the breaking of the germanium-germanium bond in Ge(GeH3)2(OH)-GeH3 (a molecular model of germanium) by the OH⁻ ion in water (3 further explicit waters, etchant at 1 mol/L, associative path) was studied in ωB97M-V/SMD//B3LYP-D4 (remark: this method missed its lab check), where its relative electronic energy of the product complex (separated reactants set to zero) equals -41.1 kJ mol⁻¹.

the aqueous cleavage of the Ga-As bond of Ga(OH)2(H2O)-AsH2 (a cluster model of GaAs) by H2SO4 (3 further explicit waters, etchant at 1 mol/L, its parts already together, a path on which the metal first binds the new group) was studied in ωB97M-V/SMD//B3LYP-D4 (remark: this method missed its lab check; includes the metal's uptake of water; the metal may hold too few waters), where its relative electronic energy of the product complex (separated reactants set to zero) equals -108.3 kJ mol⁻¹.